Compound & Symmetry & Functional & Result \\
\hline
Sc5SeS5 & C2/m & r2SCAN+rVV10 & atomic volume 19.4 Å³ per atom \\
hexagonal Sr₁₀O₂₅As₆ & P-6 & r2SCAN & net magnetic moment μ 0.00 μB per atom \\